{"formula": "bond cleavage in Ta(NH)Br* yielding TaNBr* + H* on ε-TaN(10-11) terminated by N atoms", "xc": "RPBE//rev-vdW-DF2", "remark": "this method puts whole depositions too far uphill", "ΔE_rxn (species adsorbed separately) [eV]": -0.51}